First-principles data

crystal, case, functional, remark, result
(001)Si/SiO2 structure, "regular Si-Si bond with added H (charge +1; 0.1 Å into the Si from the interface; nearest its centre are Si at 1.7 Å, Si at 2.0 Å and O at 2.1 Å) in a stack", PBEsol on HSE06 geometries, "atoms' shifts narrowly missed their lab check; one small model of the interface; the passivant doesn't stay bonded at the defect; the named bond stays whole, and another breaks", initial-state Si 2p binding-energy shift caused by the defect (one atom 3.6 Å from the defect's centre) 0.38 eV; initial-state Si 2p binding-energy shift caused by the defect (one atom 3.8 Å from the defect's centre) 0.96 eV; initial-state Si 2p binding-energy shift caused by the defect (one atom 3.9 Å from the defect's centre) 0.30 eV; initial-state Si 2p binding-energy shift caused by the defect (one atom 4.6 Å from the defect's centre) 0.28 eV; initial-state Si 2p binding-energy shift caused by the defect (one atom 4.8 Å from the defect's centre) 0.25 eV; initial-state Si 2p binding-energy shift caused by the defect (one atom 5.0 Å from the defect's centre) 0.49 eV
(001)Si/Si3N4 structure, "N vacancy with added H (charge 0; 0.3 Å into the amorphous Si3N4 from the interface; nearest its centre are H at 0.0 Å, Si at 1.5 Å and Si at 2.4 Å) in a stack", PBEsol on HSE06 geometries, atoms' shifts narrowly missed their lab check; one small model of the interface; atoms move off their sites, initial-state Si 2p binding-energy shift caused by the defect (one atom 3.5 Å from the defect's centre) 0.05 eV; initial-state Si 2p binding-energy shift caused by the defect (one atom 3.6 Å from the defect's centre) 0.01 eV; initial-state N 1s binding-energy shift caused by the defect (one atom 3.6 Å from the defect's centre) 0.18 eV